First-principles data

Q: What does r²SCAN+U give for Bi2CoPdO6 in P2_1/c?
A: The B/G is 1.99, the speed of sound (longitudinal) is 4.38 km/s, the shear wave velocity is 2.41 km/s, the mean acoustic wave velocity is 2.68 km/s, the Debye temp. is 346 K and the minimum lattice thermal conductivity κ_min is 0.96 W/mK.